DFT results

Compound; Symmetry; Theory; Bulk modulus [GPa]
Ti2V4O9; P-1; r2SCAN+U; 207
Cd3In2Se6; R3; r²SCAN; 32
HgIn2Te; R-3m; r2SCAN+rVV10; 36
Gd2CuO4; I4/mmm; r²SCAN; 157
LaIrO5; P-1; r²SCAN; 68
BaCd2O3; Pmmn; r2SCAN+rVV10; 106
Sr2Ca2Sb2O; I4/mmm; r2SCAN+rVV10; 51
Fe5Ga2B2; Cmce; r²SCAN; 170
Zr5Sn3O; P63/mcm; PBEsol; 133
Ba2PdO3; Immm; r²SCAN; 97
Zr3Fe; Cmcm; PBEsol; 109
Y2MnFeO6; P21/c; r2SCAN+U; 179
Sr2Fe2Sn2N; C2/m; r²SCAN; 56
K2CuVS4; Fddd; r²SCAN; 23
Ti3Zn2N; P4132; PBEsol; 166
LiV2N3; P63/mcm; r²SCAN; 247
CaHgSn2As4; I-4; r2SCAN+rVV10; 49
CaAl2Se2S2; Cccm; r²SCAN; 41
MnC4N4H20Te2; C2/c; r2SCAN+rVV10; 14
Ca2Fe7O11; C2/m; r2SCAN+U; 167
PbSnO4; Cmmm; r²SCAN; 172
Sr4V4O11; Pm; r2SCAN+U; 143
GdCoC; P42/mmc; r²SCAN; 130
Sc2Ti2O7; C2/m; r²SCAN; 147
α-Ga4GeO8; C2/m; r²SCAN; 176
Li2Ta3N5; C2/m; r²SCAN; 250
CeMn2Si2C; P4/mmm; r²SCAN; 123
Bi2CuO4; P4/ncc; r²SCAN; 61
Cr2C; Pbcn; PBEsol; 305
Ti2VO5; Cmcm; r2SCAN+U; 189
Fe3Ir13; Amm2; r²SCAN; 320
TiVP; Pnma; r²SCAN; 197